BaZrO3 (barium zirconium oxide) (I4/mcm), Al dopant on a Zr site (Al_Zr) by r2SCAN with HSE06 band edges (remark: further charges may be stable) → unpaired electrons (charge +2) 1, unpaired electrons (charge 0) 1, unpaired electrons (charge -1) 0.00
LiTlS (lithium thallium sulfide) (P4/nmm), Tl-on-S antisite defect (Tl_S) by r2SCAN+rVV10 with HSE06 band edges (remark: further charges may be stable) → unpaired electrons (charge +3) 0.00, unpaired electrons (charge +2) 1, unpaired electrons (charge +1) 0.00